Calculations on V_Si near the interface of SiO2 on the polar faces of 4H-SiC (3.8 Å into the 4H-SiC from interface 2, the C face, (000-1), of 4H-SiC against SiO2, at a site bonded to 4 C) with HSE06 (remark: one site in one model; this method missed its lab check) yield an isotropic C-13 hyperfine coupling of the atom with the most spin (charge state -1) of 39.8 MHz.